Computed values

formula; space group; theory; result
ordered Ta0.5Nb0.5OI2; Cm; HSE06; calculated minimum direct band gap 1.72 eV
LiTlHgO3; C2/m; r2SCAN; ΔH_f -0.9 eV/atom